Calculated properties

[r2SCAN+rVV10] rhombohedral cesium platinum hafnium telluride Cs₂Pt₃HfTe₆ (R3̄m), (0001) surface plane: γ_surf = 0.17 J m-2
[r2SCAN+rVV10 with the gap of HSE06, with independent particles] PtSiS (Pca21): optical constant k of the film at 248 nm = 2.88, real part of the film's complex refractive index at 248 nm = 2.62
[r2SCAN+U] orthorhombic bismuth manganese oxide Bi₂MnO₄ (Imm2): elastic shear modulus = 34 GPa, modulus of elasticity = 87 GPa
[r²SCAN] CsNaCaI3Br (Pnma): ρ = 3.83 g/cm^3, decomposition energy (negative if stable) = 32 meV atom⁻¹, cohesive energy = 3.09 eV/atom
[r2SCAN+U] Cu8ZnCoTa6O24 (R3): elastic shear modulus = 86 GPa, modulus of elasticity = 223 GPa
[r²SCAN] B2 CuZn: K0 = 136 GPa; vs measured: bulk modulus 116.2 GPa (298 K, adiabatic)
[HSEsol] trigonal Be₄GeTe₅ (P3m1): calculated band gap Eg = 1.44 eV
[the Bethe-Salpeter equation (on r2SCAN's bands)] rhombohedral HfGeBr₆ (R3), gap: HSE06: BSE binding energy of the lowest singlet exciton = 0.880 eV, E(first bright exciton) − E(S1) = 0.000 meV, splitting between the lowest singlet and the first non-dark singlet = 0.000 meV, total oscillator strength f_tot of the first bright exciton = 5.05 per nm³, oscillator strength f of the lowest-energy bright exciton, maximized over light polarization = 7.6 per nm³, exciton singlet–triplet splitting = 210.2 meV
[r²SCAN] LiGdTi2O6 (Cmc21): maximum on-site magnetic moment = 6.87 μ_B, μ_0M_s = 0.00 T, energy gain of the FM state over the most stable alternative spin configuration = -1 meV per magnetic atom
[r²SCAN] MnPd7 (Fm-3m): net magnetization = 0.81 Bohr magnetons per atom
[a model fitted to full electron-phonon transport (PBEsol, on bands fitted to HSE06's, with spin-orbit coupling)] rhombohedral tungsten selenide WSe₂ (R3m), carriers: electrons: highest direction-averaged electron power factor (PF), modelled by a fit to full matrix elements = 110 μW/(cm K²)
[perturbation theory (r2SCAN)] Ag3Ge5P6 (I-43m), temperature: 900, bands: hse06, carriers: electrons, doping: 19: electronic dielectric constant supplied to AMSET = 15.9